First-principles data

SiGe5P8 in Cc by DFT (r2SCAN) → E_f 0.12 eV per atom
lanthanum yttrium tantalum oxide LaY4Ta2O12 in Cm by DFT (r2SCAN) → E_f -3.61 eV per atom
Ba-Ag-In-Sn compound BaAg2InSn in Imm2 by hybrid DFT (HSE06) (remark: doubtful: it includes the strain energy of another functional's geometry) → E_f -0.35 eV per atom
titanium molybdenum copper germanide TiMoCu2Ge4 in P4mm by r2SCAN-L (remark: doubtful: it includes the strain energy of another functional's geometry) → E_f -0.13 eV per atom
Zr-Ru-Cu compound Zr4RuCu in Cmmm by DFT-PBEsol → E_f -0.27 eV per atom
La2CuAgPt4Zn4 in P2/m by DFT-PBEsol → E_f -0.63 eV per atom
CaPbO2S in P4mm by LAK → E_f -1.71 eV per atom
MgTi3C in Pm-3m by TM → E_f -0.38 eV per atom
Ti-Ag-Zn compound Ti2AgZn in I4/mmm by WC (remark: doubtful: it includes the strain energy of another functional's geometry) → E_f -0.08 eV per atom
Mg2CdZnSe2S2 in Cm by vdW-DF-C09 → E_f -1.04 eV per atom
magnesium lead selenide MgPbSe2 in Pmn21 by DFT (LDA) → E_f -0.77 eV per atom
ZnCd3Sb4P4 in P1 by SG4 → E_f 0.02 eV per atom
HgZn3S2Se2 in P3m1 by DFT (r2SCAN) → E_f -0.72 eV per atom
scandium indium yttrium nitride Sc2InYN4 in P2/m by DFT (LDA) (remark: doubtful: it includes the strain energy of another functional's geometry) → E_f -1.62 eV per atom
Hg3SSe2 in Cmc21 by PET-OMat-S+D3(BJ) (machine-learned potential) → E_f -0.16 eV per atom
barium tin nitride BaSnN2 in I-42d by DFT-PBEsol → E_f -0.39 eV per atom
SrHfCuAs2 in I-4m2 by PET-OMat-S (machine-learned potential) → E_f -0.75 eV per atom
indium aluminum gallium selenide In2AlGaSe4 in C2 by rev-vdW-DF2 → E_f -0.62 eV per atom
Pb2SnS2Te in P-3m1 by DFT-PBEsol → E_f -0.44 eV per atom
Sr-Hg-Ga compound SrHg2Ga2 in I4/mmm by PBEsol+D3(BJ) (remark: doubtful: it includes the strain energy of another functional's geometry) → E_f -0.41 eV per atom
Pd7Sn in Fm-3m by hybrid DFT (HSE06) → E_f -0.38 eV per atom
In2Al2PSb3 in P-4m2 by PBEsol+D3(BJ) (remark: doubtful: it includes the strain energy of another functional's geometry) → E_f -0.03 eV per atom
ScAuPtZn in F-43m by DFT (r2SCAN) → E_f -0.81 eV per atom
Sc-Ag-Cu-In compound ScAgCuIn in F-43m by DFT (r2SCAN) → E_f -0.32 eV per atom